First-principles data

Q: What does HSE give for Cu$_3$KO$_2$ (space group C2/m, No. 12)?
A: The volume is 19 Å³/atom.

Q: What does r²SCAN give for YSc5N6 (space group C2/m)?
A: The shear modulus is 156 GPa and the Young's modulus is 373 GPa.

Task: estimate the r²SCAN+U result for K5Cu3O4 (space group P-1).
Answer: shear modulus 12 GPa and Young's modulus 32 GPa

Task: estimate the r²SCAN result for CaIn$_2$NaS$_4$ (space group Imma, No. 74).
Answer: spin polarisation of the current, negative for the minority spin 0.00 %, lowest plasma frequency of any direction 0.93 eV, highest plasma frequency of any direction 1.44 eV, resistivity times mean free path 102.6 10⁻¹⁶ Ω m², resistivity times mean free path, along the best axis 71.8 10⁻¹⁶ Ω m² and resistivity times mean free path, along the worst axis 160.7 10⁻¹⁶ Ω m²